Simulation summary

Q: What does DFT-PBE give for a (11-20)-oriented Mg2PCl surface (P-6m2) (13.4 Å film) (remark: doubtful: it includes the strain energy of another functional's geometry)?
A: The surface energy is 0.24 J/m².

Q: What does PET-OMat-S (machine-learned potential) give for the (0001) surface of Zr3N2 (R-3c) (10.5 Å film)?
A: The surface energy is 2.16 J/m².

Task: estimate the DFT-PBEsol result for a (100)-oriented TiSe surface (Pnma) (12.8 Å film) (remark: doubtful: the cells may differ in a second way, such as a distortion that only some of them made, so their differences needn't come from the stated change).
Answer: surface energy 1.75 J/m²

Task: estimate the rSCAN result for a (100)-oriented InGaSTe surface (Pmn2_1) (8.2 Å film) (remark: doubtful: it includes the strain energy of another functional's geometry).
Answer: surface energy 0.13 J/m²

Task: estimate the DFT-PBEsol result for a (11-20)-oriented HfZrNbN3 surface (P3m1) (7.9 Å film).
Answer: surface energy 2.83 J/m²

Q: What does PET-OMAD-S (machine-learned potential) give for a (010)-oriented V2O5 surface (Pmmn) (17.4 Å film)?
A: The surface energy is 0.67 J/m².

Task: estimate the PET-MAD-S 1.6 (machine-learned potential) result for the (110) surface of zinc-blende CdTe (F-43m) (6.9 Å film).
Answer: surface energy 0.32 J/m²

Q: What does DFT-PBEsol give for the (100) surface of Hf4N3 (I4/mmm) (6.7 Å film)?
A: The surface energy is 1.78 J/m².

Q: What does DFT-PBEsol give for a (001)-oriented CaBi2 surface (Cmcm) (9.0 Å film)?
A: The surface energy is 0.59 J/m².

Task: estimate the SevenNet-0 (machine-learned potential) result for a (10-11)-oriented CaMg2Sb2 surface (P-3m1) (17.7 Å film).
Answer: surface energy 0.54 J/m²

Q: What does PET-OMAD-S+D3(BJ) (machine-learned potential) give for a (110)-oriented zinc blende GaP surface (F-43m) (15.6 Å film)?
A: The surface energy is 1.20 J/m².
Experimentally, the (110) surface of GaP (F-43m) has a surface energy of 1.5 J/m² (single crystal, (110) face, indentation bend fracture).

Task: estimate the DFT (LDA) result for a (11-20)-oriented Ni2AuAlSb2 surface (R3m) (4.2 Å film) (remark: doubtful: it includes the strain energy of another functional's geometry).
Answer: surface energy 1.24 J/m²